[scalar-relativistic r2SCAN] pair of neutral He and Rb atoms in vacuum, state: lowest found, ratio: interaction energy / unscreened nuclear repulsion energy (remark: not checked against measurements): screening function φ(0.3 Å) = 0.185, screening function φ(0.35 Å) = 0.156, screening function φ(0.4 Å) = 0.133, screening function φ(0.45 Å) = 0.113, screening function φ(0.5 Å) = 0.0957, screening function φ(0.6 Å) = 0.0687
[HSE06 on r2SCAN geometries] amorphous In-Ga-Zn oxide (In:Ga:Zn = 2:1:2), O atom (neighbours Zn at 1.94 Å (which has 3 O), In at 2.13 Å (4 O), In at 2.16 Å (5 O), In at 2.37 Å (5 O); 2.38 Å from the defect) at an O vacancy holding one H (charge +1; as H on metal; the missing O was bonded to 3 In and 1 Zn; nearest metals Zn at 1.8 Å, In at 2.2 Å, In at 2.4 Å, In at 2.6 Å and In at 3.2 Å) (remark: such values missed their lab check; a learned potential made the glass; the sign means little, as η is near 1): ¹⁷O NMR quadrupolar coupling parameter C_Q = 1.59 MHz, ηQ = 0.96
[r2SCAN+rVV10//rev-vdW-DF2] the reaction PH* → H* + P* on Si-terminated MnP-type RhSi(011) (axes b < a < c) (remark: the same calculation in rev-vdW-DF2 missed its lab check): barrier height from the adsorbed reactant to the transition state = 0.44 eV
[DFT-r2SCAN] zincblende SiGe, complex formed by a Si monovacancy and the F interstitial, ordered alloy, total magnetic moment 2 μB for q = -1 and 1 μB for q = -2 (remark: the same atoms are lower as another defect; the spin is unsure; one charge would lose its carrier to a band; such values missed their lab check): relaxation energy in charge state -1, from the equilibrium geometry of charge state -2 = 0.14 eV, S (q = -1, from the q = -2 geometry) = 10, effective phonon frequency ħΩ for charge state -1 in the -1/-2 configuration coordinate diagram = 14 meV, relaxation energy in charge state -2, from the equilibrium geometry of charge state -1 = 0.13 eV, S (q = -2, from the q = -1 geometry) = 9.6, effective phonon frequency ħΩ for charge state -2 in the -1/-2 configuration coordinate diagram = 13 meV
[HSE06 on r2SCAN geometries] amorphous indium-gallium oxide (1:1 In:Ga), Ga atom (bonded to 4 O; 2.74 Å from the defect) at interstitial H (charge +1; as a hydroxyl; nearest metals Ga at 2.5 Å, Ga at 2.7 Å, In at 2.7 Å, In at 2.7 Å and Ga at 2.8 Å) (remark: such values missed their lab check; a learned potential made the glass): C_Q (e²qQ/h) of ⁷¹Ga = 31.3 MHz
[optB88-vdW//rev-vdW-DF2] CH3CC adsorbed on the Al-terminated θ-CuAl2(001) surface (remark: the same calculation in rev-vdW-DF2 missed its lab check; the surface itself rearranges): energy of formation from CH4(g) and H2(g) = 3.50 eV
[ωB97X-D3(BJ)] gaseous PtOBr⁺, triplet, cation of: bromooxoplatinum: harm. freq. (mode 1/3, ascending) = 125 1/cm, harm. freq. (mode 2/3, ascending) = 307 1/cm, harm. freq. (mode 3/3, ascending) = 916 1/cm
[B3LYP-D4/C-PCM] the aqueous cleavage of the Si-O bond of Si(OSiH3)2F-OSiH3 (a cluster model of SiO2) by water (helped by NH3), 3 further explicit waters, etchant at 1 mol/L, associative path (remark: this method missed its lab check): free energy rise between the two structures that determine the ωB97M-V barrier (25 °C) = 61.2 kJ mol⁻¹
[DFT-r2SCAN] IrO2 (space group P42/mnm), H migration by the interstitial mechanism, at the highest saddle for diffusion in three dimensions, H next to 1 O: net Bader charge of hydrogen = 0.56 e, V_Bader(H) = 1.4 Å^3
[scalar-relativistic r2SCAN] pair of neutral K and Sr atoms in vacuum, minimum-energy electronic state among those found: energy of the next electron configuration found above the lowest at 4 Å separation = 0.54 eV
[LAK on r2SCAN geometries] a-InGaZnO (In:Ga:Zn = 2:1:1), In atom (neighbours O at 2.04, 2.12, 2.18, 2.27 and 2.27 Å; nearest metal Ga at 3.03 Å; 2.42 Å from the defect) at an O vacancy (charge +1; the missing O was bonded to 2 In and 1 Ga; nearest metals Ga at 1.8 Å, In at 2.1 Å, In at 2.4 Å, In at 2.8 Å and Ga at 3.4 Å) (remark: not checked against measurements; a learned potential made the glass; the isotropic part lacks core polarization; this form is never the stable one in HSE06): isotropic hyperfine parameter a for In-115 = 51.3 MHz, ¹¹⁵In HFCC (smallest-magnitude principal component) = 47.3 MHz, intermediate-magnitude principal value of the ¹¹⁵In hyperfine tensor = 48.6 MHz, ¹¹⁵In A-tensor principal value (largest by absolute value) = 58.1 MHz
[LAK on r2SCAN geometries] non-crystalline Ga2O3, nearest metal to an H on metal at interstitial H (charge -1) (remark: such values missed their lab check; a learned potential made the glass; some sites aren't minima in HSE06; some sites include a lasting rearrangement of the glass; most sites probably have a lower form): mean absolute ⁷¹Ga quadrupolar coupling constant C_Q over 16 sites where that atom is Ga = 25.2 MHz, min abs(C_Q) of ⁷¹Ga for 16 sites with Ga as that atom = 6.8 MHz, maximum absolute ⁷¹Ga quadrupolar coupling constant C_Q among 16 sites where that atom is Ga = 46.0 MHz, 1σ spread in the absolute ⁷¹Ga quadrupole coupling constant C_Q across 16 sites where the atom is Ga = 8.9 MHz, size of the quadrupole coupling C_Q of ⁷¹Ga (mean over the 9 sites where it's bonded to 3 O and 1 H) = 25.0 MHz, size of the quadrupole coupling C_Q of ⁷¹Ga (mean over the 6 sites where it's bonded to 4 O and 1 H) = 28.7 MHz
[r2SCAN+rVV10//rev-vdW-DF2] reaction Al(C2H5)3* → Al(C2H5)2* + C2H5* on Al/Ni-terminated NiAl(110) precovered with 1.8 (Cp) per nm², simulation cell of 1.64 nm² in the surface plane (remark: the same calculation in rev-vdW-DF2 missed its lab check on clean surfaces' barriers; only an estimate, as no saddle converged; the clean surface's cell may differ in width): ΔΔE_TS (covered − clean, each vs. gas phase) = 0.22 eV
[r2SCAN+rVV10] a free-standing (110) film of 6 cation layers cut from tetragonal (P42/nmc) ZrO2, indexed on a 3.6 × 3.6 × 5.2 Å cell, with 1 HCl taken up on each face per 26 Å² cell (remark: not checked against measurements; the film left that phase as it relaxed, and what it became depends on the search): slab energy in excess of the bulk crystal and free HCl at 0 K, divided by the total area of both surfaces = 0.443 J/m2, excess energy over the bulk monoclinic (P21/c) polymorph and free HCl molecules at 0 K = 182.9 meV per cation, integral adsorption energy per HCl, starting from the uncovered film (negative for exothermic uptake) = -2.796 eV
[DD-RSH-CAM] GaAl7N8 (space group Cm), Cl on N's site, an ordered alloy, on the 4b site with 3 Al + 1 Ga neighbours at a mean 1.90 Å: (2+/1+) CTL above the VBM = 4.92 eV, (2+/1+) CTL below the CBM = 1.06 eV, (1+/0) CTL above the VBM = 5.24 eV, (1+/0) CTL below the CBM = 0.74 eV
[DFT-r2SCAN] a-InGaZnO (In:Ga:Zn = 1:4:1), O atom (bonded to 1 In and 2 Ga; 3.08 Å from the defect) at interstitial H (charge +1; as a hydroxyl; nearest metals Ga at 2.3 Å, Zn at 2.5 Å, Ga at 2.5 Å, Ga at 2.5 Å and Zn at 2.8 Å) (remark: not checked against measurements; a learned potential made the glass; without the cell's charged background, about 0.2 eV higher per unit of positive charge; with the core hole its sign may differ): ΔEB(O 1s, initial state) with respect to the pristine-film O average = -0.07 eV, initial-state O 1s core-level shift (CLS) from the same atom's binding energy in the pristine structure = 0.13 eV
[transition-state theory on ωB97M(2)//PBE0-D3(BJ)] gas-phase reaction Nb(NEt2)5 → Nb(NHEt)(NEt2)4 + C2H4 (remark: not checked against measurements): log10(k∞/s⁻¹) at 200 °C = -16.6, log10(k∞/s⁻¹) at 300 °C = -11.3, log10(k∞/s⁻¹) at 400 °C = -7.6
[r2SCAN+rVV10] Gd-substituted m-phase Hf0.5Zr0.5O2 (P21/c) with a Gd cation fraction of 6.25% and a compensating O-vacancy fraction of 1.56%, Hf15Zr15Gd2O63 SQS supercell, one configuration, matched to the polar phase's (001) plane at -3% biaxial strain, own lowest-energy orientation (remark: not checked against measurements): shortest edge length of the pseudo-cubic unit cell = 4.906 angstrom, intermediate edge length of the pseudocubic cell = 5.111 angstrom, largest pseudocubic lattice parameter = 5.442 angstrom
[RPBE//rev-vdW-DF2] adlayer of Cp on Si-terminated PtSi(011) (axes b < a < c), simulation cell of 1.58 nm² in the surface plane (remark: not checked against measurements): average formation energy per adsorbed species at 5.1 per square nanometre, relative to CH4 and H2 in the gas phase = 6.76 eV
[a mean-field microkinetic model on optB88-vdW//rev-vdW-DF2 (worse than guessing on published processes)] thermal ALD of rhodium films on Rh(111) from RhH(PF3)4, with (CH3)2NNH2 as the second reactant, doses: 10 Pa for 2 s then 100 Pa for 10 s, with 5 s purges (remark: this model missed its lab check; no growth of Rh, with solid Rh2P favoured; that may be false, as this functional puts deposition too far uphill; the precursor alone deposits more if its residues can form a compound; not yet steady): net number of Rh atoms deposited per unit area per cycle at 300 °C = 0.047 atoms/nm²
[PBE0-D3(BJ)//ωB97X-D3(BJ)] appearance of Cl⁺ from gaseous Y(SiH3)Cl2 under electron impact (co-products: Y(SiH3)Cl + 2 e⁻) (remark: not checked against measurements): thermodynamic threshold (T = 0 K) = 18.26 eV
[r2SCAN ΔSCF] beta-silicon nitride, Ti at the Si position, charge 0, atom: N with 2 Si at 1.71 Å and 1 Ti at 1.88 Å, 1.9 Å from the defect (remark: such values missed their lab check): ΔEB(N 1s) relative to the same site in the perfect lattice = -0.60 eV, ΔEB(N 1s) relative to the perfect-crystal N site average = -0.90 eV, initial-state term of ΔEB(N 1s) (defective minus perfect crystal, same site) = -0.22 eV, core-hole screening component of the nitrogen 1s XPS chemical shift vs. the same crystallographic site in the defect-free crystal = -0.38 eV
[harmonic transition-state theory on rev-vdW-DF2] the reaction Mo(NH)I2* → MoNI2* + H* on Mo/N-terminated β-Mo2N(001) (remark: this method missed its lab check on barriers): log10 of the reverse rate constant in s⁻¹ at 300 °C, per site at unit coverages = 2.0
[DFT-HSE06] near-interface V_O, a-Al2O3 on bixbyite In2O3(001), 2.4 Å into the bixbyite In2O3 from interface 1, total charge 0, reaction: the O vacancy + H2 → 2 H on its cations (remark: one path at one site in one model; not checked against measurements): EIS − E(site⁰) − E(H2, gas) = 1.48 eV, saddle-point energy relative to the neutral site and H2 at infinite separation = 1.91 eV
[r2SCAN+rVV10//rev-vdW-DF2] surface reaction CHCHCH2O(ads) + O(ads) → CCHCH2O(ads) + OH(ads) on Co(0001) (remark: the same calculation in rev-vdW-DF2 missed its lab check): activation barrier with respect to the separately adsorbed reactants = 0.93 eV
[ωB97M-V//r2SCAN+rVV10] amorphous SiO2 with 4.1 OH per nm², carrying the product of O-H* + Ru(C6H6)(chd) → O-Ru(C6H6)(chd·H)*, reaction Ru(C6H6)(chd·H)* + H2 → RuH(C6H6)(chd·H)* + H* (with that H on an atom that held the fragment, and then RuC12H16 leaves to the gas), 1.45 nm² cell (remark: not checked against measurements; a lower path may exist; one patch of a glass that a learned potential made; the precursor's own reaction is doubtful; the reference surface relaxed to a lower form; the slab has a lower form): Ea from the adsorbed state = 0.82 eV, energy of the transition state with respect to the separated reactants = 0.71 eV
[HSE06-D3(BJ)//r2SCAN+rVV10] H-covered Si(001)-2×1, with one As atom just under the site, reaction H* + H* → H2(g) (recombinative desorption) at the two atoms of one dimer (Si-H and Si-H), 2.36 nm² cell (remark: not checked against measurements; its electronic state is in doubt): reaction energy to the separated products = 1.22 eV, surface reaction energy excluding product desorption = 1.16 eV, E_des of the gaseous product = 0.06 eV
[ωB97X-D3(BJ)] reactant complex of the gas-phase reaction Si(CH3)2(N(CH3)2)2 + Si(OH)2(OSiH3)2 → Si(CH3)2(N(CH3)2)(OSi(OH)(OSiH3)2) + HN(CH3)2, singlet; second reactant: a molecular model of a geminal silanol; surface modeled: silica: scissile Si–N bond distance = 1.75 angstrom, MBO(Si–N) for the bond broken during the reaction = 0.98, scissile H–O bond distance = 0.99 angstrom, MBO(H–O) for the bond broken during the reaction = 0.88, Si-O internuclear distance for the bond formed in going from reactants to products = 3.83 angstrom, Si-O MBO (bond formed on reaction) = 0.00
[r2SCAN-D4/SMD//B3LYP-D4 with no outer waters] aqueous conversion of [VO(C6H5O2)(OH)(H2O)2]⁺ (distorted octahedral, singlet, ligand bound by 1 phenolic O and 1 phenolic OH, protonated at coordinated phenolic O) to [VO(C6H5O2)(OH)(H2O)3]⁺ (octahedral, singlet, ligand bound by 1 phenolic O, protonated at phenolic O), balanced by liquid water; ligand, in any protonation state: catecholate (remark: not checked against measurements): ΔG° at 25 °C = 16.1 kJ mol⁻¹
[TASK on r2SCAN+rVV10 geometries] (001)-oriented SrNbO3/P4mm-PbTiO3/SrNbO3 heterostructure with SrO-terminated electrodes under short-circuit boundary conditions, 17 cation layers, TiO2-terminated, cubic perovskite SrNbO3 strained to match the film, abrupt interfaces, single domain (remark: not checked against measurements; sensitive to the k-mesh; carriers spilled into the film in r2SCAN+rVV10, so barriers and fields reflect a pinned band edge, not the interface): out-of-plane E-field in the film (negative if depolarizing) = -1.5 MV/cm
[transition-state theory on ωB97M-V//r2SCAN+rVV10 with a CCSD(T) cluster correction] Si(001)-(2×1)-H surface, reaction Si2H6(g) + H* → Si2H5* + H2(g) (exchange with a surface group; the molecule's Si atom gives one of its own H atoms to the leaving group, and takes the surface's) at a surface Si atom, 2.36 nm² slab cell (remark: not checked against measurements): log10 k (s⁻¹) for barrier crossing from the adsorbed state, 800 °C = 3.0, log10 k (s⁻¹) for barrier crossing from the adsorbed state, 1000 °C = 4.8
[scalar-relativistic r2SCAN] pair of neutral Cl and Pt atoms in vacuum, spin treatment: unrestricted, state: lowest found: net number of unpaired spins at a separation of 1.3 Å = 1, net number of unpaired spins at a separation of 1.4 Å = 1, net number of unpaired spins at a separation of 1.5 Å = 1, net number of unpaired spins at a separation of 1.6 Å = 1, net number of unpaired spins at a separation of 1.8 Å = 1, net number of unpaired spins at a separation of 2 Å = 1